When Ge2Ga2Te5 (space group P-3m1, #164) is calculated with rev-vdW-DF2, the mean atomic volume is 27.2 A^3/atom.